[HSE06 + Boltzmann transport with a constant mean free path] gamma-N3Nb4 (#139), r2SCAN structure (remark: the same calculation in r2SCAN missed its lab check; a component's sign depends on the scattering that is assumed): ordinary RH at 295 K (H ∥ a, low-field limit, negative if electron-like) = 0.359 ×10⁻¹⁰ m³/C, initial slope dρ_H/dB of the ordinary Hall resistivity at 295 K for B ∥ c (negative if electron-like) = -0.234 ×10⁻¹⁰ m³/C, direction-averaged ordinary low-field Hall coefficient RH at 295 K (negative for electrons) = 0.162 ×10⁻¹⁰ m³/C
[HSE06 + Boltzmann transport with a constant mean free path] LaZn5 (#191), r2SCAN structure (remark: the same calculation in r2SCAN missed its lab check): ordinary RH at 295 K (H ∥ a, low-field limit, negative if electron-like) = 0.870 ×10⁻¹⁰ m³/C, initial slope dρ_H/dB of the ordinary Hall resistivity at 295 K for B ∥ c (negative if electron-like) = 7.62 ×10⁻¹⁰ m³/C, direction-averaged ordinary low-field Hall coefficient RH at 295 K (negative for electrons) = 3.12 ×10⁻¹⁰ m³/C
[r2SCAN + Boltzmann transport with a constant relaxation time] MgP4Rh6 (#187), r2SCAN structure (remark: this method missed its lab check on Hall coefficients for a constant mean free path; the mean Hall coefficient's sign depends on the scattering that is assumed): ordinary RH at 295 K (H ∥ a, low-field limit, negative if electron-like) = -4.06 ×10⁻¹⁰ m³/C, initial slope dρ_H/dB of the ordinary Hall resistivity at 295 K for B ∥ c (negative if electron-like) = 1.15 ×10⁻¹⁰ m³/C, direction-averaged ordinary low-field Hall coefficient RH at 295 K (negative for electrons) = -2.32 ×10⁻¹⁰ m³/C
[r2SCAN + Boltzmann transport with a constant mean free path] Zr5Sn3N (P63/mcm), r2SCAN structure (remark: this method missed its lab check): ordinary RH at 295 K (H ∥ a, low-field limit, negative if electron-like) = 4.68 ×10⁻¹⁰ m³/C, initial slope dρ_H/dB of the ordinary Hall resistivity at 295 K for B ∥ c (negative if electron-like) = 10.7 ×10⁻¹⁰ m³/C, direction-averaged ordinary low-field Hall coefficient RH at 295 K (negative for electrons) = 6.69 ×10⁻¹⁰ m³/C
[LAK + Boltzmann transport with a constant mean free path] Na5Sn2 (R-3m), r2SCAN structure (remark: the same calculation in r2SCAN missed its lab check; a component's sign depends on the scattering that is assumed): ordinary RH at 295 K (H ∥ a, low-field limit, negative if electron-like) = 11.2 ×10⁻¹⁰ m³/C, initial slope dρ_H/dB of the ordinary Hall resistivity at 295 K for B ∥ c (negative if electron-like) = -0.438 ×10⁻¹⁰ m³/C, direction-averaged ordinary low-field Hall coefficient RH at 295 K (negative for electrons) = 7.35 ×10⁻¹⁰ m³/C
[r2SCAN + Boltzmann transport with a constant mean free path] B4Ti3 (#71), r2SCAN structure, axes a < b < c (remark: this method missed its lab check; so anisotropic that a polycrystal's value can lie far from the mean): ordinary RH at 295 K (H ∥ a, low-field limit, negative if electron-like) = 3.71 ×10⁻¹⁰ m³/C, ordinary RH (B ∥ b, B → 0, 295 K) = 0.934 ×10⁻¹⁰ m³/C, initial slope dρ_H/dB of the ordinary Hall resistivity at 295 K for B ∥ c (negative if electron-like) = -0.561 ×10⁻¹⁰ m³/C, direction-averaged ordinary low-field Hall coefficient RH at 295 K (negative for electrons) = 1.36 ×10⁻¹⁰ m³/C
[LAK + Boltzmann transport with a constant relaxation time] Au2LaSi2 (#139), r2SCAN structure (remark: the same calculation in r2SCAN missed its lab check on Hall coefficients for a constant mean free path): ordinary RH at 295 K (H ∥ a, low-field limit, negative if electron-like) = 2.84 ×10⁻¹⁰ m³/C, initial slope dρ_H/dB of the ordinary Hall resistivity at 295 K for B ∥ c (negative if electron-like) = 0.405 ×10⁻¹⁰ m³/C, direction-averaged ordinary low-field Hall coefficient RH at 295 K (negative for electrons) = 2.03 ×10⁻¹⁰ m³/C
[HSE06 + Boltzmann transport with a constant relaxation time] Ge2Lu (#63), r2SCAN structure, axes c < a < b (remark: the same calculation in r2SCAN missed its lab check on Hall coefficients for a constant mean free path; so anisotropic that a polycrystal's value can lie far from the mean): ordinary RH at 295 K (H ∥ a, low-field limit, negative if electron-like) = 1.17 ×10⁻¹⁰ m³/C, ordinary RH (B ∥ b, B → 0, 295 K) = 0.028 ×10⁻¹⁰ m³/C, initial slope dρ_H/dB of the ordinary Hall resistivity at 295 K for B ∥ c (negative if electron-like) = 2.77 ×10⁻¹⁰ m³/C, direction-averaged ordinary low-field Hall coefficient RH at 295 K (negative for electrons) = 1.32 ×10⁻¹⁰ m³/C
[PBEsol + Boltzmann transport with a constant mean free path] Rh3Si2Y (#191), r2SCAN structure (remark: the same calculation in r2SCAN missed its lab check; so anisotropic that a polycrystal's value can lie far from the mean): ordinary RH at 295 K (H ∥ a, low-field limit, negative if electron-like) = -0.888 ×10⁻¹⁰ m³/C, initial slope dρ_H/dB of the ordinary Hall resistivity at 295 K for B ∥ c (negative if electron-like) = -10.7 ×10⁻¹⁰ m³/C, direction-averaged ordinary low-field Hall coefficient RH at 295 K (negative for electrons) = -4.15 ×10⁻¹⁰ m³/C
[LAK + Boltzmann transport with a constant relaxation time] L12 GaPt3, r2SCAN structure (remark: the same calculation in r2SCAN missed its lab check on Hall coefficients for a constant mean free path; the lattice has imaginary phonons at 295 K in one or more functionals): ordinary Hall coefficient R0 in the weak-field limit at 295 K (negative for electron-like carriers) = 1.42 ×10⁻¹⁰ m³/C
[RPBE + Boltzmann transport with electron-phonon scattering] δ-AuSn (#194) (remark: the same calculation in r2SCAN missed its lab check on Hall coefficients for a constant mean free path): ordinary RH at 295 K (H ∥ a, low-field limit, negative if electron-like) = -1.45 ×10⁻¹⁰ m³/C, initial slope dρ_H/dB of the ordinary Hall resistivity at 295 K for B ∥ c (negative if electron-like) = -1.56 ×10⁻¹⁰ m³/C, direction-averaged ordinary low-field Hall coefficient RH at 295 K (negative for electrons) = -1.49 ×10⁻¹⁰ m³/C, Hall mobility μH limited by electron-phonon scattering (T = 295 K, from orientationally averaged quantities) = 11 cm²/(V s)
[PBEsol + Boltzmann transport with a constant mean free path] ordered Zr0.5Ti0.5Te2 (#10), r2SCAN structure, axes b < c < a (remark: the same calculation in r2SCAN missed its lab check; without dispersion, so weakly bound layers or chains may lie too far apart; so anisotropic that a polycrystal's value can lie far from the mean): direction-averaged ordinary low-field Hall coefficient RH at 295 K (negative for electrons) = -4.23 ×10⁻¹⁰ m³/C
[RPBE + Boltzmann transport with electron-phonon scattering] Heusler InLuPd2 (#225) (remark: the same calculation in r2SCAN missed its lab check on Hall coefficients for a constant mean free path; may not be converged; the functionals disagree on the Hall coefficient's sign): ordinary Hall coefficient R0 in the weak-field limit at 295 K (negative for electron-like carriers) = -0.094 ×10⁻¹⁰ m³/C, μ_Hall (T = 295 K, e-ph scattering only) = 0.63 cm²/(V s)
[r2SCAN + Boltzmann transport with electron-phonon scattering] CHf2In MAX phase (remark: this method missed its lab check on Hall coefficients for a constant mean free path; so anisotropic that a polycrystal's value can lie far from the mean): ordinary RH at 295 K (H ∥ a, low-field limit, negative if electron-like) = -1.33 ×10⁻¹⁰ m³/C, initial slope dρ_H/dB of the ordinary Hall resistivity at 295 K for B ∥ c (negative if electron-like) = 1.95 ×10⁻¹⁰ m³/C, direction-averaged ordinary low-field Hall coefficient RH at 295 K (negative for electrons) = -0.238 ×10⁻¹⁰ m³/C, Hall mobility μH limited by electron-phonon scattering (T = 295 K, from orientationally averaged quantities) = 1.9 cm²/(V s)
[r2SCAN + Boltzmann transport with a constant relaxation time] GaHfPd (#190), r2SCAN structure (remark: this method missed its lab check on Hall coefficients for a constant mean free path; so anisotropic that a polycrystal's value can lie far from the mean): ordinary RH at 295 K (H ∥ a, low-field limit, negative if electron-like) = -13.3 ×10⁻¹⁰ m³/C, initial slope dρ_H/dB of the ordinary Hall resistivity at 295 K for B ∥ c (negative if electron-like) = -10.2 ×10⁻¹⁰ m³/C, direction-averaged ordinary low-field Hall coefficient RH at 295 K (negative for electrons) = -12.2 ×10⁻¹⁰ m³/C
[HSE06 + Boltzmann transport with a constant mean free path] HgPPt5 (#123), r2SCAN structure (remark: the same calculation in r2SCAN missed its lab check; a component's sign depends on the scattering that is assumed): ordinary RH at 295 K (H ∥ a, low-field limit, negative if electron-like) = 3.32 ×10⁻¹⁰ m³/C, initial slope dρ_H/dB of the ordinary Hall resistivity at 295 K for B ∥ c (negative if electron-like) = 2.74 ×10⁻¹⁰ m³/C, direction-averaged ordinary low-field Hall coefficient RH at 295 K (negative for electrons) = 3.13 ×10⁻¹⁰ m³/C
[r2SCAN with spin–orbit coupling + Boltzmann transport with a constant mean free path] Chevrel phase CaMo6S8, r2SCAN structure (remark: the same calculation in r2SCAN missed its lab check): ordinary RH at 295 K (H ∥ a, low-field limit, negative if electron-like) = 7.08 ×10⁻¹⁰ m³/C, initial slope dρ_H/dB of the ordinary Hall resistivity at 295 K for B ∥ c (negative if electron-like) = 4.92 ×10⁻¹⁰ m³/C, direction-averaged ordinary low-field Hall coefficient RH at 295 K (negative for electrons) = 6.36 ×10⁻¹⁰ m³/C
[LAK + Boltzmann transport with a constant relaxation time] D019 MoRh3, r2SCAN structure (remark: the same calculation in r2SCAN missed its lab check on Hall coefficients for a constant mean free path): ordinary RH at 295 K (H ∥ a, low-field limit, negative if electron-like) = 3.12 ×10⁻¹⁰ m³/C, initial slope dρ_H/dB of the ordinary Hall resistivity at 295 K for B ∥ c (negative if electron-like) = 6.68 ×10⁻¹⁰ m³/C, direction-averaged ordinary low-field Hall coefficient RH at 295 K (negative for electrons) = 4.31 ×10⁻¹⁰ m³/C
[r2SCAN + Boltzmann transport with a constant mean free path] Nb4O6Sr (#123), r2SCAN structure (remark: this method missed its lab check; the mean Hall coefficient's sign depends on the scattering that is assumed; so anisotropic that a polycrystal's value can lie far from the mean; numerically unsure, as it hardly conducts in one direction): ordinary RH at 295 K (H ∥ a, low-field limit, negative if electron-like) = 8.57 ×10⁻¹⁰ m³/C, initial slope dρ_H/dB of the ordinary Hall resistivity at 295 K for B ∥ c (negative if electron-like) = -2.88 ×10⁻¹⁰ m³/C, direction-averaged ordinary low-field Hall coefficient RH at 295 K (negative for electrons) = 4.75 ×10⁻¹⁰ m³/C
[r2SCAN + Boltzmann transport with a constant mean free path] BRh (#194), r2SCAN structure (remark: this method missed its lab check; a component's sign depends on the scattering that is assumed; the bands' parts of the mean Hall coefficient nearly cancel, so unequal scattering could change even its sign): ordinary RH at 295 K (H ∥ a, low-field limit, negative if electron-like) = 1.44 ×10⁻¹⁰ m³/C, initial slope dρ_H/dB of the ordinary Hall resistivity at 295 K for B ∥ c (negative if electron-like) = 0.573 ×10⁻¹⁰ m³/C, direction-averaged ordinary low-field Hall coefficient RH at 295 K (negative for electrons) = 1.15 ×10⁻¹⁰ m³/C
[LAK + Boltzmann transport with a constant mean free path] BaPd (#63), r2SCAN structure, axes a < c < b (remark: the same calculation in r2SCAN missed its lab check; the mean Hall coefficient's sign depends on the scattering that is assumed; so anisotropic that a polycrystal's value can lie far from the mean): ordinary RH at 295 K (H ∥ a, low-field limit, negative if electron-like) = 29.8 ×10⁻¹⁰ m³/C, ordinary RH (B ∥ b, B → 0, 295 K) = 101 ×10⁻¹⁰ m³/C, initial slope dρ_H/dB of the ordinary Hall resistivity at 295 K for B ∥ c (negative if electron-like) = -47.3 ×10⁻¹⁰ m³/C, direction-averaged ordinary low-field Hall coefficient RH at 295 K (negative for electrons) = 27.9 ×10⁻¹⁰ m³/C
[PBEsol + Boltzmann transport with a constant relaxation time] Hf9Ni11 (#87), r2SCAN structure (remark: the same calculation in r2SCAN missed its lab check on Hall coefficients for a constant mean free path): ordinary RH at 295 K (H ∥ a, low-field limit, negative if electron-like) = 2.15 ×10⁻¹⁰ m³/C, initial slope dρ_H/dB of the ordinary Hall resistivity at 295 K for B ∥ c (negative if electron-like) = 7.33 ×10⁻¹⁰ m³/C, direction-averaged ordinary low-field Hall coefficient RH at 295 K (negative for electrons) = 3.88 ×10⁻¹⁰ m³/C
[r2SCAN with spin–orbit coupling + Boltzmann transport with a constant mean free path] LaCu2Sn2 (P4/nmm), r2SCAN structure (remark: the same calculation in r2SCAN missed its lab check): ordinary RH at 295 K (H ∥ a, low-field limit, negative if electron-like) = 4.27 ×10⁻¹⁰ m³/C, initial slope dρ_H/dB of the ordinary Hall resistivity at 295 K for B ∥ c (negative if electron-like) = 4.04 ×10⁻¹⁰ m³/C, direction-averaged ordinary low-field Hall coefficient RH at 295 K (negative for electrons) = 4.20 ×10⁻¹⁰ m³/C
[HSE06 + Boltzmann transport with a constant mean free path] PPd5Sn (#123), r2SCAN structure (remark: the same calculation in r2SCAN missed its lab check; the mean Hall coefficient's sign depends on the scattering that is assumed): ordinary RH at 295 K (H ∥ a, low-field limit, negative if electron-like) = -1.00 ×10⁻¹⁰ m³/C, initial slope dρ_H/dB of the ordinary Hall resistivity at 295 K for B ∥ c (negative if electron-like) = -3.11 ×10⁻¹⁰ m³/C, direction-averaged ordinary low-field Hall coefficient RH at 295 K (negative for electrons) = -1.70 ×10⁻¹⁰ m³/C